* ScSbSe₂Te, 2D sheet: DFT (LDA) (remark: doubtful) EA 4.0 eV
* La3PrO4Cl4 [I4mm]: DFT-PBE formation energy from the elements -3.2 eV per atom